First-principles data

rock-salt CaSe (Fm-3m), at 3 GPa
functional: optB88-vdW
hole mass (harmonic mean over directions): 0.388 m_e